CH3CCH2N(CH3)CH3 adsorbate on NiAl(100), Al-terminated | rev-vdW-DF2 | nearest-neighbour C_ads–Al_surf distance 2.06 Å | nearest-neighbour N_ads–Al_surf distance 2.12 Å | maximum C-C bond length within the adsorbate 1.53 Å | maximum C-N bond length within the adsorbate 1.52 Å
CCHCHCC adsorbed on Al/Cu-terminated η2-CuAl(001) (axes b < c < a) | rev-vdW-DF2 | nearest-neighbour C_ads–Al_surf distance 1.97 Å | nearest-neighbour C_ads–Cu_surf distance 2.18 Å | maximum C-C bond length within the adsorbate 1.45 Å | maximum C-H bond length within the adsorbate 1.10 Å
CH3C(CH3)N adsorbate on Ni2Al3(10-11), Al-terminated | rev-vdW-DF2 | nearest-neighbour C_ads–Al_surf distance 2.07 Å | nearest-neighbour N_ads–Al_surf distance 1.94 Å | adsorbate C–C bond length 1.52 Å | intramolecular C–N bond length of the adsorbed species 1.52 Å
C2 adsorbed on Al/Rh-terminated RhAl(110) precovered with 15.8 Al per nm², 1.01 nm² cell | rev-vdW-DF2 (remark: the surface itself rearranges) | nearest-neighbour C_ads–Al_surf distance 1.99 Å | adsorbate C–C bond length 1.29 Å